Computed values

* clean (001)-oriented monoclinic HfO$_2$ surface, F atom (bonded to 2 Hf of the surface) of reacted BF3 (split into BF2 (on Hf and O) and F (on Hf)), coverage 0.95 per nm²: HSE06 ΔSCF on r2SCAN+rVV10 geometries (remark: its lab check passed, but had no case like this; the surface is metastable, as it has a lower form; other products may be lower) binding energy E$_b$ of the fluorine 1s level with respect to the vacuum level of the surface without adsorbates (calibrated to one measured line) 690.44 eV
* F/AlN(0001) at θ = 0.75 F per surface Al, surface F atom (bonded to Al; 0.1 Å below the adsorbate-free surface's top heavy atom; one of 2 alike) beside intact adsorbed HF, coverage 1.00 per nm²: PBEsol ΔSCF on r2SCAN+rVV10 geometries (remark: its lab check passed, but had no case like this; the slab has an unscreened polarization field; partly dissociated, with a bond stretched by over 18%; the slab's own field lowers the top's lines by roughly 0.55 eV against the substrate's; a bond of the surface opens) binding energy E$_b$ of the fluorine 1s level with respect to the vacuum level of the surface without adsorbates (calibrated to one measured line) 690.56 eV
* wurtzite ZnO(10$\bar{1}$0) bearing 11.9 F per nm² after fluorination, surface F atom (bonded to Zn, and to Al of the adsorbate; 0.1 Å above the adsorbate-free surface's top heavy atom) beside reacted AlCl3 (split into AlCl2 (on F and O) and Cl (on Zn)), coverage 0.75 per nm²: HSE06 ΔSCF on r2SCAN+rVV10 geometries (remark: its lab check passed, but had no case like this; the surface is metastable, as it has a lower form; other products may be lower) binding energy E$_b$ of the fluorine 1s level with respect to the vacuum level of the surface without adsorbates (calibrated to one measured line) 692.46 eV
* GaN(0001), with NH2 on three in four of the top Ga atoms and NH3 on the rest, F atom (in C5HF6O2, which has no bond to the surface; bonded to C; one of 6 alike) of reacted hexafluoroacetylacetone (enol) (split into C5HF6O2 (with no bond to the surface) and H (on N)), coverage 0.95 per nm²: HSE06 ΔSCF on r2SCAN+rVV10 geometries (remark: its lab check passed, but had no case like this; the slab has an unscreened polarization field; the slab's own field lowers the top's lines by roughly 0.2 eV against the substrate's; other products may be lower) binding energy E$_b$ of the fluorine 1s level with respect to the vacuum level of the surface without adsorbates (calibrated to one measured line) 692.13 eV